Calculations on V6Al2Sn in C2/m with r2SCAN yield a second-order elastic constant C46 of -4.2 GPa.